Calculated properties

We ran r2SCAN+rVV10 on the reaction Si-O + H2 → Si-H + H-O of one molecule with one Si-O bond in a-SiOₓ (x = 1.5, Si44O66 model) (one bond chosen as representative, 1.6 Å long, coordination 4 O at the attacked Si and 2 Si at the leaving O, angle at that O 156°) (remark: the glass is a bond-switching model; the attacked bond doesn't fully break; a higher saddle may lie on the way) and found that its zero-point correction to the transition-state energy (relative to the free gas and the empty glass) is 0.14 eV.